Relaxed structures from a DFT study of Y on W's site beside an adatom of H in free-standing monolayer 2H-WS2

They can include metastable forms and reference structures, such as a clean host or a free molecule. Learned potentials proposed many of the starting structures, and made any amorphous part.

A slab (HS72W35Y, charge +2), relaxed in r2SCAN+rVV10:
109
Lattice="19.0199 0 0 -9.5099 16.4717 0 0 0 19" pbc="T T F"
S 6.347 1.836 7.333
S 9.507 1.832 7.333
S 12.66 1.834 7.341
S 0.007 2.087 7.288
S 4.765 4.577 7.333
S 7.924 4.574 7.336
S 11.085 4.575 7.334
S 14.247 4.583 7.332
S -1.615 4.676 7.32
S 1.609 4.695 7.314
S -3.179 7.347 7.327
S 3.178 7.348 7.334
S 6.341 7.316 7.333
S 9.506 7.311 7.334
S 12.672 7.315 7.329
S -0.001 7.364 7.329
S -4.736 10.044 7.327
S 4.74 10.048 7.339
S 7.919 10.045 7.341
S 11.094 10.045 7.332
S -1.576 10.07 7.329
S 1.582 10.073 7.333
S -6.267 12.734 7.32
S 6.27 12.736 7.333
S -3.132 12.788 7.329
S 0.006 12.804 7.333
S 3.142 12.794 7.343
S -7.698 15.432 7.288
S -4.639 15.516 7.313
S -1.556 15.549 7.334
S 4.656 15.532 7.333
S 1.563 15.552 7.339
S 3.147 1.816 7.359
S 15.841 1.836 7.351
S 9.511 12.799 7.351
S 7.714 15.434 7.366
Y 0.031 0.016 8.838
W 6.384 0.001 8.899
W 9.509 0.005 8.905
W 12.633 0 8.913
W 4.748 2.74 8.895
W 7.929 2.743 8.901
W 11.08 2.749 8.904
W 14.249 2.755 8.901
W -1.61 2.875 8.889
W 1.592 2.913 8.888
W -0.003 5.549 8.895
W 3.194 5.526 8.899
W 6.341 5.493 8.901
W 9.505 5.487 8.9
W 12.669 5.494 8.899
W 15.823 5.532 8.896
W 4.76 8.231 8.905
W 7.922 8.22 8.904
W 11.094 8.223 8.899
W 14.259 8.232 8.898
W -1.589 8.255 8.899
W 1.587 8.258 8.903
W 6.317 10.939 8.913
W 12.703 10.936 8.896
W -3.154 10.966 8.899
W 0.001 10.981 8.904
W 3.157 10.967 8.909
W 9.511 10.961 8.901
W -7.824 13.639 8.889
W 7.832 13.596 8.906
W -4.705 13.693 8.895
W -1.564 13.715 8.902
W 1.568 13.721 8.909
W 4.713 13.701 8.912
W -6.19 16.392 8.888
W 6.181 16.455 8.906
S 3.14 1.812 10.421
S 15.845 1.85 10.445
S 9.526 12.795 10.445
S 6.342 1.836 10.463
S 9.504 1.835 10.474
S 12.66 1.844 10.471
S 0.004 2.059 10.469
S 4.762 4.572 10.463
S 7.923 4.574 10.465
S 11.086 4.579 10.467
S 14.249 4.588 10.464
S -1.612 4.668 10.467
S 1.604 4.683 10.475
S -3.179 7.344 10.468
S 3.176 7.342 10.471
S 6.342 7.312 10.474
S 9.51 7.31 10.467
S 12.673 7.316 10.467
S -0.003 7.358 10.469
S -4.738 10.045 10.468
S 4.737 10.04 10.479
S 7.928 10.041 10.471
S 11.098 10.045 10.464
S -1.58 10.068 10.473
S 1.578 10.069 10.478
S -6.273 12.741 10.467
S 6.271 12.735 10.491
S -3.138 12.788 10.469
S 0 12.802 10.478
S 3.139 12.792 10.478
S -7.723 15.444 10.469
S -4.651 15.518 10.475
S -1.563 15.549 10.471
S 4.655 15.534 10.491
S 7.75 15.455 10.47
S 1.555 15.552 10.479
H 7.291 15.188 11.712

A slab (HS72W35Y, charge +2, net moment 2 μB), relaxed in r2SCAN+rVV10:
109
Lattice="19.0199 0 0 -9.5099 16.4717 0 0 0 19" pbc="T T F"
S 6.347 1.835 7.333
S 9.506 1.831 7.334
S 12.659 1.833 7.344
S 0.005 2.087 7.286
S 4.764 4.578 7.333
S 7.923 4.573 7.337
S 11.084 4.574 7.336
S 14.246 4.582 7.334
S -1.616 4.675 7.32
S 1.608 4.694 7.315
S -3.18 7.345 7.328
S 3.177 7.348 7.335
S 6.34 7.316 7.334
S 9.504 7.311 7.336
S 12.671 7.315 7.331
S -0.002 7.363 7.329
S -4.738 10.044 7.328
S 4.739 10.047 7.342
S 7.918 10.045 7.344
S 11.092 10.044 7.334
S -1.577 10.069 7.33
S 1.581 10.073 7.335
S -6.268 12.733 7.32
S 6.267 12.735 7.337
S -3.133 12.787 7.329
S 0.005 12.803 7.335
S 3.141 12.794 7.347
S -7.699 15.431 7.286
S -4.64 15.516 7.314
S -1.557 15.548 7.335
S 4.653 15.53 7.337
S 1.562 15.551 7.342
S 3.148 1.816 7.357
S 15.838 1.832 7.354
S 9.507 12.799 7.354
S 7.706 15.429 7.364
Y 0.024 0.012 8.831
W 6.383 0.001 8.899
W 9.508 0.005 8.907
W 12.631 -0.001 8.917
W 4.747 2.74 8.895
W 7.927 2.742 8.901
W 11.078 2.748 8.906
W 14.248 2.755 8.904
W -1.61 2.874 8.89
W 1.591 2.909 8.886
W -0.005 5.548 8.896
W 3.193 5.526 8.899
W 6.339 5.492 8.901
W 9.504 5.486 8.902
W 12.668 5.494 8.9
W 15.822 5.53 8.898
W 4.759 8.23 8.907
W 7.92 8.219 8.906
W 11.092 8.223 8.9
W 14.258 8.231 8.899
W -1.59 8.255 8.9
W 1.585 8.257 8.904
W 6.316 10.938 8.916
W 12.701 10.936 8.897
W -3.156 10.965 8.9
W 0 10.98 8.905
W 3.156 10.966 8.912
W 9.511 10.961 8.903
W -7.825 13.639 8.889
W 7.828 13.593 8.91
W -4.707 13.692 8.895
W -1.566 13.715 8.903
W 1.566 13.72 8.912
W 4.711 13.7 8.916
W -6.193 16.394 8.886
W 6.177 16.453 8.911
S 3.141 1.812 10.421
S 15.844 1.849 10.448
S 9.524 12.795 10.447
S 6.34 1.836 10.463
S 9.502 1.834 10.475
S 12.659 1.845 10.474
S 0.003 2.055 10.465
S 4.761 4.572 10.463
S 7.922 4.573 10.466
S 11.085 4.578 10.469
S 14.248 4.588 10.466
S -1.612 4.666 10.468
S 1.603 4.68 10.473
S -3.18 7.343 10.469
S 3.174 7.34 10.472
S 6.341 7.31 10.475
S 9.508 7.309 10.468
S 12.673 7.316 10.468
S -0.005 7.357 10.47
S -4.74 10.045 10.469
S 4.735 10.039 10.482
S 7.928 10.039 10.473
S 11.098 10.044 10.466
S -1.582 10.067 10.473
S 1.576 10.067 10.479
S -6.274 12.741 10.468
S 6.269 12.733 10.496
S -3.14 12.788 10.47
S -0.003 12.801 10.479
S 3.136 12.791 10.482
S -7.728 15.445 10.466
S -4.655 15.518 10.473
S -1.565 15.549 10.472
S 4.653 15.532 10.496
S 7.75 15.454 10.472
S 1.552 15.552 10.482
H 7.29 15.187 11.714

A slab (HS72W35Y, charge +2), relaxed in r2SCAN+rVV10:
109
Lattice="19.0199 0 0 -9.5099 16.4717 0 0 0 19" pbc="T T F"
S 6.356 1.845 7.719
S 9.51 1.837 7.717
S 12.662 1.845 7.721
S 3.164 1.853 7.742
S 15.851 1.855 7.745
S 0 2.135 7.705
S 4.766 4.589 7.737
S 7.926 4.589 7.723
S 11.093 4.589 7.724
S 14.252 4.589 7.74
S -1.613 4.669 7.749
S 1.61 4.674 7.746
S -3.173 7.345 7.739
S 3.171 7.346 7.737
S 6.344 7.329 7.724
S 9.51 7.324 7.723
S 12.674 7.328 7.725
S -4.733 10.045 7.725
S 4.732 10.047 7.724
S -1.579 10.063 7.733
S 1.578 10.064 7.732
S 7.92 10.06 7.718
S 11.098 10.06 7.718
S -6.261 12.738 7.707
S 6.26 12.74 7.708
S -3.131 12.792 7.717
S 0 12.797 7.721
S 3.13 12.793 7.717
S 9.51 12.817 7.723
S -7.713 15.438 7.657
S 7.712 15.439 7.658
S -4.659 15.533 7.704
S 4.661 15.536 7.708
S -1.562 15.552 7.715
S 1.562 15.553 7.715
S -0.001 7.341 7.754
Y -0.001 0.068 9.152
W 6.383 0.008 9.281
W 9.509 0.003 9.284
W 12.636 0.007 9.284
W 4.766 2.746 9.292
W 14.25 2.747 9.296
W 7.935 2.755 9.285
W 11.083 2.756 9.287
W -1.657 2.872 9.319
W 1.654 2.879 9.315
W -0.001 5.529 9.328
W 3.198 5.535 9.312
W 6.35 5.509 9.294
W 9.509 5.497 9.288
W 12.668 5.508 9.296
W 15.821 5.535 9.315
W 4.759 8.236 9.298
W 7.927 8.241 9.289
W 11.092 8.241 9.29
W 14.259 8.235 9.3
W -1.589 8.254 9.313
W 1.587 8.255 9.312
W -6.318 10.945 9.287
W 6.317 10.946 9.286
W -3.157 10.976 9.296
W -0.001 10.979 9.3
W 3.156 10.976 9.295
W 9.508 10.987 9.276
W -7.823 13.664 9.256
W -4.705 13.704 9.279
W -1.565 13.721 9.288
W 1.565 13.722 9.289
W 4.703 13.704 9.281
W 7.822 13.666 9.257
W -6.228 16.435 9.27
W 6.231 16.44 9.273
S 3.186 1.829 10.845
S -6.282 12.762 10.844
S 6.281 12.763 10.844
S 9.51 12.839 10.802
S -7.759 15.479 10.824
S -4.673 15.537 10.848
S 4.674 15.538 10.85
S 7.761 15.479 10.826
S 6.363 1.837 10.851
S 9.509 1.835 10.853
S 12.653 1.837 10.854
S 15.828 1.831 10.85
S 4.783 4.581 10.861
S 7.93 4.584 10.855
S 11.086 4.585 10.856
S 14.235 4.582 10.864
S -1.632 4.673 10.898
S 1.631 4.676 10.897
S 6.353 7.331 10.863
S 9.509 7.324 10.854
S 12.664 7.33 10.865
S -3.185 7.354 10.881
S 0 7.355 10.886
S 3.184 7.354 10.879
S -4.743 10.056 10.864
S -1.584 10.078 10.874
S 1.583 10.078 10.874
S 4.742 10.056 10.863
S 7.927 10.069 10.85
S 11.09 10.07 10.85
S -3.14 12.804 10.859
S -0.001 12.809 10.864
S 3.138 12.804 10.86
S -1.566 15.556 10.854
S 1.564 15.556 10.855
S 0.001 2.186 11.047
H 0.018 0.844 11.343

A slab (HS72W35Y), relaxed in r2SCAN+rVV10:
109
Lattice="19.0199 0 0 -9.5099 16.4717 0 0 0 19" pbc="T T F"
S 0.005 2.081 7.313
S -7.704 15.435 7.313
S 3.157 1.821 7.389
S 6.346 1.832 7.369
S 9.505 1.831 7.374
S 12.659 1.831 7.377
S 15.829 1.839 7.378
S 4.76 4.578 7.369
S 7.923 4.573 7.373
S 11.085 4.574 7.372
S 14.248 4.585 7.369
S -1.614 4.666 7.361
S 1.608 4.687 7.354
S -3.177 7.347 7.362
S 3.176 7.349 7.369
S 6.339 7.315 7.373
S 9.504 7.311 7.372
S 12.674 7.316 7.37
S -0.002 7.363 7.363
S -4.735 10.046 7.362
S 4.737 10.049 7.374
S 7.916 10.046 7.377
S 11.096 10.045 7.369
S -1.576 10.07 7.368
S 1.581 10.072 7.372
S -6.276 12.74 7.362
S 6.277 12.741 7.372
S -3.134 12.787 7.363
S 0.005 12.804 7.372
S 3.143 12.795 7.377
S 9.508 12.787 7.378
S 7.713 15.433 7.376
S -4.646 15.519 7.354
S -1.557 15.546 7.369
S 1.562 15.548 7.374
S 4.663 15.535 7.372
Y 0.015 0.007 8.849
W 9.509 -0.001 8.941
W 4.751 2.742 8.928
W 7.923 2.744 8.937
W 11.082 2.749 8.939
W -1.615 2.844 8.918
W 14.249 2.754 8.933
W 1.585 2.886 8.916
W -3.194 5.535 8.93
W 3.19 5.531 8.933
W 6.339 5.488 8.936
W 9.505 5.487 8.937
W 12.668 5.491 8.934
W -0.002 5.552 8.928
W -4.756 8.235 8.933
W 4.755 8.234 8.94
W 7.922 8.221 8.939
W 11.09 8.224 8.934
W -1.589 8.253 8.934
W 1.584 8.254 8.938
W -6.313 10.937 8.93
W 6.312 10.938 8.945
W -3.156 10.968 8.935
W 0.001 10.981 8.94
W 3.157 10.97 8.944
W 9.511 10.961 8.934
W -7.855 13.65 8.919
W 7.855 13.613 8.933
W -4.702 13.692 8.929
W -1.569 13.715 8.938
W 1.57 13.719 8.944
W 4.712 13.7 8.943
W -6.217 16.4 8.916
W -3.124 16.467 8.933
W 3.12 16.468 8.946
W 6.208 16.465 8.932
S 3.144 1.814 10.451
S 6.338 1.832 10.496
S 9.502 1.833 10.504
S 12.662 1.84 10.502
S 15.839 1.85 10.477
S 0 2.043 10.491
S 4.756 4.572 10.496
S 7.922 4.573 10.5
S 11.087 4.577 10.501
S 14.252 4.587 10.495
S -1.61 4.652 10.489
S 1.601 4.669 10.498
S -3.177 7.342 10.503
S 3.173 7.341 10.506
S 6.34 7.311 10.504
S 9.508 7.311 10.501
S 12.675 7.317 10.497
S -0.005 7.355 10.504
S -4.739 10.048 10.503
S 4.735 10.043 10.514
S 7.925 10.044 10.502
S 11.1 10.047 10.495
S -1.581 10.067 10.505
S 1.577 10.068 10.51
S 6.283 12.743 10.511
S -6.285 12.75 10.489
S -3.142 12.789 10.504
S -0.001 12.802 10.51
S 3.143 12.794 10.513
S 9.523 12.789 10.478
S -7.74 15.449 10.492
S -4.665 15.522 10.499
S -1.565 15.547 10.506
S 1.557 15.549 10.514
S 4.668 15.539 10.511
S 7.761 15.46 10.511
H 7.186 15.132 11.687

A slab (HS72W35Y, net moment 2 μB), relaxed in r2SCAN+rVV10:
109
Lattice="19.0199 0 0 -9.5099 16.4717 0 0 0 19" pbc="T T F"
S -0.005 2.066 7.307
S -1.609 4.671 7.345
S 1.604 4.67 7.342
S -7.728 15.447 7.309
S 3.154 1.82 7.388
S 6.345 1.829 7.362
S 9.506 1.829 7.363
S 12.666 1.831 7.366
S 15.854 1.832 7.382
S 4.76 4.574 7.361
S 7.923 4.572 7.363
S 11.087 4.572 7.364
S 14.251 4.579 7.36
S -3.179 7.346 7.355
S 3.176 7.344 7.356
S 6.341 7.314 7.362
S 9.506 7.311 7.362
S 12.673 7.317 7.36
S -0.001 7.359 7.353
S 7.919 10.048 7.368
S 11.096 10.048 7.366
S -4.742 10.052 7.356
S -1.58 10.072 7.356
S 1.581 10.072 7.357
S 4.741 10.05 7.36
S -6.294 12.756 7.365
S -3.143 12.792 7.358
S 0.002 12.804 7.359
S 3.146 12.794 7.363
S 6.295 12.753 7.364
S 9.514 12.787 7.379
S -4.668 15.523 7.353
S -1.564 15.546 7.361
S 1.564 15.549 7.364
S 4.664 15.529 7.354
S 7.738 15.457 7.37
Y 0.044 0.017 8.906
W 9.507 -0.002 8.93
W 4.756 2.74 8.924
W 7.924 2.743 8.927
W 11.085 2.745 8.929
W 14.255 2.749 8.925
W -1.602 2.88 8.917
W 1.598 2.882 8.918
W -3.192 5.53 8.921
W -0.002 5.546 8.92
W 3.185 5.527 8.922
W 6.339 5.488 8.926
W 9.505 5.486 8.927
W 12.672 5.491 8.925
W 4.755 8.233 8.927
W 7.923 8.221 8.929
W 11.091 8.222 8.927
W 14.261 8.236 8.924
W -1.588 8.254 8.923
W 1.586 8.254 8.924
W -6.315 10.944 8.927
W 6.314 10.942 8.933
W -3.159 10.969 8.926
W 0.001 10.98 8.927
W 3.159 10.969 8.929
W 9.509 10.959 8.932
W 7.873 13.618 8.937
W -7.877 13.651 8.93
W -4.71 13.698 8.927
W -1.57 13.715 8.928
W 1.571 13.717 8.931
W 4.715 13.701 8.931
W -6.23 16.406 8.924
W 6.202 16.432 8.922
W -3.131 16.466 8.927
W 3.128 16.468 8.934
S 3.15 1.822 10.456
S 6.342 1.83 10.49
S 9.504 1.831 10.494
S 12.667 1.838 10.493
S 15.858 1.84 10.46
S -0.006 2.063 10.525
S 4.757 4.573 10.486
S 7.922 4.572 10.49
S 11.089 4.575 10.49
S 14.254 4.582 10.487
S -1.607 4.668 10.494
S 1.602 4.667 10.497
S -3.178 7.344 10.491
S 3.173 7.341 10.493
S 6.339 7.312 10.492
S 9.508 7.31 10.492
S 12.676 7.316 10.49
S -0.002 7.355 10.491
S -4.74 10.049 10.496
S 4.736 10.044 10.499
S 7.92 10.042 10.494
S 11.1 10.044 10.49
S -1.58 10.068 10.494
S 1.579 10.068 10.495
S 6.287 12.745 10.503
S -6.292 12.755 10.491
S -3.144 12.79 10.496
S -0.001 12.801 10.498
S 3.144 12.792 10.498
S 9.525 12.778 10.489
S -7.734 15.453 10.537
S -4.671 15.525 10.5
S -1.567 15.546 10.496
S 1.559 15.548 10.499
S 4.666 15.529 10.509
S 7.769 15.455 10.511
H 7.19 15.151 11.693

A slab (HS72W35Y), relaxed in r2SCAN+rVV10:
109
Lattice="19.0199 0 0 -9.5099 16.4717 0 0 0 19" pbc="T T F"
S 6.359 1.839 7.703
S 9.511 1.837 7.703
S 12.662 1.839 7.703
S 3.192 1.852 7.715
S 15.829 1.852 7.716
S 0 2.093 7.673
S -1.609 4.642 7.73
S 1.61 4.642 7.731
S 4.767 4.594 7.714
S 7.93 4.586 7.704
S 11.091 4.586 7.704
S 14.253 4.594 7.714
S -3.17 7.339 7.716
S 0.001 7.333 7.731
S 3.171 7.339 7.716
S 6.343 7.327 7.709
S 9.51 7.327 7.707
S 12.678 7.327 7.709
S -4.731 10.046 7.707
S 4.732 10.046 7.708
S -1.575 10.058 7.714
S 1.576 10.058 7.715
S 7.925 10.065 7.703
S 11.096 10.065 7.702
S -6.252 12.739 7.687
S 6.253 12.739 7.688
S -3.131 12.79 7.7
S 0.001 12.796 7.706
S 3.132 12.79 7.701
S 9.51 12.841 7.721
S -7.721 15.437 7.652
S 7.722 15.437 7.652
S -4.667 15.541 7.696
S -1.558 15.547 7.696
S 1.56 15.547 7.696
S 4.668 15.541 7.697
Y 0.001 0.062 9.171
W -7.797 13.67 9.246
W 7.798 13.669 9.246
W 9.51 -0.001 9.266
W 1.655 2.822 9.287
W 4.777 2.756 9.272
W 7.934 2.756 9.266
W 11.087 2.756 9.267
W 14.244 2.756 9.272
W 17.366 2.824 9.286
W -3.195 5.531 9.288
W 0 5.52 9.3
W 3.196 5.53 9.288
W 6.354 5.501 9.274
W 9.51 5.498 9.269
W 12.667 5.501 9.274
W -4.755 8.235 9.278
W -1.586 8.245 9.29
W 1.587 8.245 9.29
W 4.756 8.235 9.279
W 7.926 8.242 9.27
W 11.095 8.242 9.27
W -6.316 10.948 9.267
W 6.317 10.947 9.268
W -3.152 10.972 9.276
W 0.001 10.976 9.281
W 3.153 10.971 9.277
W 9.51 10.996 9.26
W -4.701 13.701 9.262
W -1.567 13.72 9.27
W 1.569 13.72 9.271
W 4.702 13.701 9.263
W -6.245 16.463 9.253
W -3.118 16.469 9.263
W 3.119 16.469 9.264
W 6.246 16.463 9.254
S 3.212 1.831 10.827
S 6.364 1.833 10.829
S 9.51 1.836 10.83
S 12.657 1.833 10.83
S 15.81 1.831 10.827
S 4.781 4.587 10.841
S 7.934 4.582 10.835
S 11.087 4.582 10.835
S 14.24 4.587 10.841
S 6.351 7.327 10.839
S 9.511 7.328 10.833
S 12.67 7.327 10.839
S -4.74 10.055 10.841
S 4.741 10.054 10.842
S 7.931 10.073 10.829
S 11.09 10.073 10.829
S -6.268 12.757 10.832
S -3.139 12.8 10.84
S 0 12.807 10.842
S 3.14 12.8 10.841
S 6.269 12.757 10.832
S 9.511 12.858 10.777
S -7.752 15.465 10.82
S -4.679 15.544 10.822
S 4.68 15.544 10.823
S 7.753 15.465 10.82
S -1.562 15.552 10.837
S 1.562 15.552 10.838
S -1.629 4.645 10.857
S 1.629 4.644 10.857
S -3.181 7.345 10.855
S 0 7.342 10.861
S 3.182 7.344 10.856
S -1.579 10.069 10.851
S 1.58 10.069 10.852
S 0 2.161 11.024
H -0.011 0.827 11.348

A slab (HS72W35Y, charge +1, net moment 1 μB), relaxed in r2SCAN+rVV10:
109
Lattice="19.0199 0 0 -9.5099 16.4717 0 0 0 19" pbc="T T F"
S 6.347 1.834 7.347
S 9.506 1.833 7.348
S -0.003 2.07 7.298
S 4.762 4.58 7.345
S 7.924 4.574 7.348
S 11.084 4.575 7.348
S 14.247 4.585 7.345
S -1.613 4.668 7.339
S 1.606 4.673 7.333
S -3.178 7.344 7.341
S 3.175 7.344 7.345
S 6.339 7.315 7.347
S 9.505 7.313 7.348
S 12.673 7.315 7.344
S -0.001 7.36 7.341
S -4.737 10.045 7.341
S 11.092 10.047 7.346
S -1.577 10.069 7.343
S 1.58 10.07 7.347
S -6.265 12.736 7.332
S 6.267 12.738 7.342
S -3.135 12.789 7.343
S 0.003 12.804 7.347
S -7.705 15.427 7.293
S -4.653 15.523 7.331
S -1.559 15.548 7.345
S 4.656 15.534 7.347
S 3.164 1.819 7.366
S 12.66 1.834 7.354
S 15.836 1.836 7.363
S 4.738 10.047 7.351
S 7.92 10.048 7.353
S 3.14 12.794 7.354
S 9.514 12.807 7.367
S 7.721 15.439 7.378
S 1.559 15.551 7.351
Y 0.049 0.012 8.865
W 9.506 0.003 8.917
W 12.628 -0.001 8.924
W 4.755 2.748 8.908
W 7.926 2.745 8.913
W 11.081 2.749 8.916
W 14.249 2.757 8.913
W -1.607 2.861 8.903
W 1.594 2.875 8.902
W -0.002 5.547 8.908
W 3.189 5.526 8.91
W 6.34 5.49 8.912
W 9.504 5.488 8.913
W 12.668 5.492 8.911
W 15.823 5.531 8.909
W 4.755 8.231 8.916
W 7.92 8.222 8.915
W 11.093 8.224 8.911
W 14.261 8.232 8.911
W -1.588 8.252 8.912
W 1.585 8.253 8.914
W 6.316 10.94 8.923
W 12.702 10.938 8.909
W -3.155 10.967 8.912
W 0 10.981 8.916
W 3.155 10.967 8.92
W 9.511 10.965 8.913
W -7.815 13.638 8.903
W 7.822 13.603 8.916
W -4.707 13.695 8.909
W -1.568 13.717 8.915
W 1.568 13.72 8.921
W 4.711 13.7 8.922
W -6.206 16.416 8.902
W -3.126 16.467 8.911
W 6.187 16.456 8.916
S 3.159 1.816 10.441
S 6.342 1.835 10.474
S 9.503 1.835 10.483
S 12.661 1.843 10.481
S 15.84 1.848 10.456
S -0.003 2.05 10.493
S 4.759 4.577 10.475
S 7.923 4.574 10.477
S 11.085 4.578 10.478
S 14.249 4.588 10.476
S -1.611 4.661 10.474
S 1.603 4.664 10.48
S -3.179 7.343 10.48
S 3.173 7.338 10.482
S 6.339 7.312 10.482
S 9.508 7.312 10.477
S 12.674 7.316 10.477
S -0.003 7.354 10.482
S -4.739 10.045 10.48
S 4.735 10.041 10.489
S 7.927 10.044 10.481
S 11.096 10.046 10.475
S -1.58 10.066 10.483
S 1.576 10.066 10.487
S -6.27 12.741 10.482
S 6.268 12.736 10.502
S -3.141 12.79 10.481
S -0.002 12.803 10.487
S 3.138 12.792 10.489
S 9.526 12.803 10.452
S -7.724 15.435 10.498
S -4.663 15.525 10.483
S -1.565 15.549 10.484
S 4.656 15.535 10.498
S 7.751 15.455 10.48
S 1.552 15.551 10.49
H 7.264 15.174 11.707

A slab (HS72W35Y, charge +1, net moment 3 μB), relaxed in r2SCAN+rVV10:
109
Lattice="19.0199 0 0 -9.5099 16.4717 0 0 0 19" pbc="T T F"
S 6.344 1.832 7.34
S 9.505 1.831 7.339
S 12.665 1.833 7.347
S -0.007 2.063 7.295
S 4.76 4.577 7.34
S 7.923 4.573 7.341
S 11.086 4.574 7.341
S 14.249 4.58 7.341
S -1.611 4.664 7.331
S 1.602 4.664 7.328
S -3.179 7.341 7.336
S 3.174 7.341 7.337
S 6.339 7.314 7.34
S 9.504 7.312 7.342
S 12.672 7.315 7.337
S -0.002 7.354 7.336
S -4.741 10.046 7.336
S 4.74 10.048 7.343
S 7.921 10.05 7.348
S 11.092 10.048 7.342
S -1.579 10.068 7.334
S 1.58 10.069 7.337
S -6.275 12.743 7.331
S 6.275 12.744 7.336
S -3.141 12.791 7.336
S 0.001 12.804 7.337
S 3.143 12.795 7.346
S -7.726 15.433 7.295
S -4.668 15.526 7.328
S -1.564 15.549 7.337
S 4.665 15.532 7.336
S 1.563 15.551 7.343
S 3.157 1.821 7.366
S 15.849 1.832 7.369
S 9.512 12.808 7.369
S 7.737 15.447 7.367
Y 0.048 0.027 8.898
W 9.505 0.002 8.907
W 4.756 2.745 8.905
W 7.925 2.744 8.905
W 11.081 2.746 8.908
W 14.251 2.753 8.91
W -1.606 2.875 8.907
W 1.599 2.877 8.905
W -0.003 5.541 8.905
W 3.185 5.524 8.905
W 6.34 5.49 8.905
W 9.504 5.486 8.905
W 12.669 5.493 8.905
W 15.825 5.526 8.905
W 4.755 8.23 8.908
W 7.92 8.222 8.909
W 11.092 8.223 8.905
W 14.259 8.231 8.904
W -1.589 8.252 8.904
W 1.586 8.252 8.906
W 6.317 10.942 8.916
W 12.699 10.941 8.905
W -3.157 10.967 8.904
W -0.001 10.98 8.906
W 3.156 10.967 8.911
W 9.511 10.963 8.91
W -7.823 13.641 8.907
W 7.824 13.607 8.917
W -4.712 13.697 8.905
W -1.57 13.717 8.906
W 1.567 13.719 8.91
W 4.714 13.702 8.916
W -6.218 16.416 8.905
W 6.187 16.442 8.916
W -3.132 16.467 8.905
W 3.125 16.47 8.916
S 3.157 1.822 10.443
S 6.344 1.832 10.469
S 9.502 1.832 10.474
S 12.661 1.84 10.475
S 15.847 1.846 10.454
S -0.004 2.063 10.517
S 4.76 4.576 10.469
S 7.923 4.573 10.469
S 11.085 4.576 10.47
S 14.248 4.586 10.471
S -1.61 4.666 10.481
S 1.602 4.664 10.482
S -3.179 7.342 10.473
S 3.172 7.339 10.475
S 6.339 7.311 10.475
S 9.507 7.31 10.471
S 12.674 7.316 10.472
S -0.003 7.354 10.474
S -4.74 10.046 10.473
S 4.734 10.041 10.48
S 7.925 10.043 10.476
S 11.096 10.045 10.471
S -1.581 10.068 10.475
S 1.576 10.067 10.477
S -6.273 12.743 10.48
S 6.268 12.737 10.499
S -3.142 12.79 10.473
S -0.003 12.802 10.477
S 3.137 12.792 10.479
S 9.523 12.8 10.454
S -7.725 15.435 10.517
S -4.668 15.526 10.482
S -1.567 15.548 10.474
S 4.655 15.53 10.498
S 7.753 15.457 10.492
S 1.554 15.55 10.479
H 7.236 15.159 11.705

A slab (HS72W35Y, charge +1, net moment 1 μB), relaxed in r2SCAN+rVV10:
109
Lattice="19.0199 0 0 -9.5099 16.4717 0 0 0 19" pbc="T T F"
S 3.174 1.843 7.739
S 6.356 1.841 7.717
S 9.51 1.837 7.715
S 12.664 1.841 7.716
S 15.846 1.844 7.738
S 0.001 2.107 7.704
S 4.768 4.59 7.728
S 7.929 4.586 7.719
S 11.091 4.586 7.719
S 14.253 4.59 7.728
S -1.611 4.661 7.736
S 1.611 4.663 7.735
S -3.174 7.344 7.728
S 0 7.342 7.742
S 3.175 7.344 7.728
S 6.344 7.326 7.72
S 9.511 7.324 7.719
S 12.677 7.326 7.72
S -4.735 10.049 7.719
S 4.736 10.05 7.719
S -1.577 10.063 7.726
S 1.578 10.063 7.726
S 7.923 10.06 7.716
S 11.098 10.06 7.716
S -6.266 12.746 7.704
S 6.267 12.746 7.704
S -3.134 12.792 7.715
S 0.001 12.8 7.719
S 3.136 12.792 7.715
S 9.511 12.82 7.726
S -7.715 15.443 7.656
S 7.718 15.444 7.656
S -4.659 15.534 7.705
S 4.661 15.535 7.706
S -1.56 15.55 7.713
S 1.561 15.55 7.713
Y 0.002 0.038 9.182
W 6.386 0.004 9.28
W 9.511 0.004 9.282
W 12.634 0.004 9.28
W 4.771 2.751 9.287
W 7.934 2.754 9.282
W 11.087 2.754 9.282
W 14.249 2.751 9.286
W -1.646 2.863 9.304
W 1.645 2.866 9.304
W 0.001 5.529 9.313
W 3.198 5.532 9.3
W 6.351 5.503 9.287
W 9.51 5.497 9.283
W 12.669 5.503 9.288
W 15.823 5.532 9.301
W 4.76 8.238 9.291
W 7.927 8.238 9.284
W 11.094 8.238 9.284
W 14.261 8.238 9.291
W -1.588 8.251 9.302
W 1.589 8.251 9.302
W -6.318 10.949 9.282
W 6.319 10.949 9.282
W -3.156 10.973 9.29
W 0.001 10.98 9.294
W 3.157 10.973 9.29
W 9.51 10.985 9.275
W -7.826 13.661 9.261
W -4.706 13.704 9.278
W -1.567 13.721 9.285
W 1.569 13.721 9.285
W 4.707 13.704 9.278
W 7.827 13.663 9.262
W -6.227 16.433 9.269
W 6.229 16.435 9.269
S 3.193 1.824 10.834
S 6.361 1.837 10.847
S 9.51 1.837 10.848
S 12.66 1.836 10.847
S 15.826 1.824 10.834
S 7.933 4.583 10.849
S 11.088 4.583 10.849
S 9.51 7.325 10.848
S 7.929 10.067 10.845
S 11.092 10.067 10.844
S -6.281 12.762 10.845
S 6.283 12.762 10.845
S 9.511 12.835 10.805
S -7.751 15.471 10.845
S -4.672 15.537 10.846
S 4.674 15.537 10.845
S 7.754 15.472 10.844
S 4.78 4.584 10.854
S 14.241 4.584 10.855
S -1.629 4.667 10.88
S 1.63 4.668 10.881
S -3.184 7.35 10.867
S 6.351 7.327 10.854
S 12.67 7.327 10.855
S 0.001 7.353 10.873
S 3.185 7.35 10.867
S -4.743 10.056 10.857
S -1.581 10.073 10.865
S 1.582 10.074 10.865
S 4.744 10.057 10.856
S -3.141 12.8 10.854
S 0.001 12.808 10.858
S 3.143 12.8 10.854
S -1.562 15.554 10.852
S 1.564 15.554 10.852
S 0 2.184 11.041
H 0.009 0.841 11.344
